DD-PBE0 on HSE06 geometries gives Ge_Al–Ca_Al in wurtzite AlN (charge +1, spin 1/2, about C1 symmetry, nucleus: N with 4 Al at 1.86 to 1.91 Å, 2.79 Å from the atom with the most spin) a ¹⁴N isotropic hyperfine coupling constant of 3.59 MHz, a ¹⁴N anisotropic hyperfine constant b (A∥ = a + 2b) of 3.22 MHz, a ¹⁴N NQCC of 0.11 MHz and an integrated spin magnetization in the atom's Voronoi volume of 0.056 electrons.

HSE06 gives Mn_Ga–Mg_Ga in α-GaN (charge +1, spin 1, about Cs symmetry, nucleus: N with 1 Mn at 1.76 Å, 2 Ga at 2.02 Å and 1 Mg at 2.14 Å, 1.76 Å from the atom with the most spin) a ¹⁴N isotropic hyperfine coupling constant of -3.19 MHz, a ¹⁴N anisotropic hyperfine constant b (A∥ = a + 2b) of -2.54 MHz, an integrated spin magnetization in the atom's Voronoi volume of -0.054 electrons, a s-orbital spin population in the atom's PAW sphere of -0.004 electrons and a N_p↑ − N_p↓ in the atom's PAW sphere of -0.052 electrons.